Simulation summary

## In (space group I4/mmm), +1.5% shear strain between [001] and [100]
PW91 results
density of states within about 0.2 eV of the Fermi level: 0.464 states/eV per atom
mean Fermi velocity: 14.28 10⁵ m/s
energy relative to the unstrained cell: 0.108 meV/atom
shear stress: 0.083 GPa

## Li8SeO3 (space group Pm-3m, No. 221)
RPBE results
remark: doubtful: it includes the strain energy of another functional's geometry
energy of mixing from Li2O and Li2Se in the Fm-3m structure: 163.7 meV/atom